Computed values

When Ru6BSi2 in P-62m, no. 189 is calculated with PBEsol (remark: without LO-TO splitting), the highest-frequency Γ mode without LO–TO splitting is 622 cm^-1.